Simulation summary

Compound & Space group & Functional & Alloy formation enthalpy from the I4̄2m parent compounds Zn₄Se₃Te and Zn₄S₃Te [meV per atom] \\
\hline
ordered ZnSe₀.₅S₀.₂₅Te₀.₂₅ & No. 121 & HSE06 & -1.941 \\